Simulation summary

With HSE, we obtain for Ba2AuSe (barium gold selenide) (space group Cmcm) a theoretical band gap of 0.00 eV.
With r²SCAN, we obtain for TbFeSi (terbium iron silicide) (space group P4/nmm) (remark: 4f levels left out) a theoretical band gap of 0.00 eV.
With HSE, we obtain for Cl3H2IRb6 (space group C2/m) a theoretical band gap of 4.41 eV.
With HSE, we obtain for Sr2UO4 (space group Pbam) a theoretical band gap of 2.19 eV.